r²SCAN+U+rVV10 predicts that Mn3PdO8 (R-3m) (at 600 K) has a lattice thermal conductivity within one 100 nm grain (a) of 32 W/(m K), a lattice thermal conductivity within one 100 nm grain (b) of 32 W/(m K) and a lattice thermal conductivity within one 100 nm grain (c) of 1.6 W/(m K).

r²SCAN+rVV10 gives Na4SnSe4 (P-421c) (at 300 K) a lattice thermal conductivity within one 100 nm grain (a) of 0.74 W/(m K), a lattice thermal conductivity within one 100 nm grain (b) of 0.74 W/(m K) and a lattice thermal conductivity within one 100 nm grain (c) of 0.72 W/(m K).

r²SCAN+rVV10 gives TlSbTe2 (R-3m) (at 300 K) a lattice thermal conductivity within one 100 nm grain (a) of 1.1 W/(m K), a lattice thermal conductivity within one 100 nm grain (b) of 1.1 W/(m K) and a lattice thermal conductivity within one 100 nm grain (c) of 0.76 W/(m K).

r²SCAN gives β-lithium orthoarsenate (at 300 K) a lattice thermal conductivity within one 100 nm grain (a) of 9.8 W/(m K), a lattice thermal conductivity within one 100 nm grain (b) of 6.8 W/(m K) and a lattice thermal conductivity within one 100 nm grain (c) of 12 W/(m K).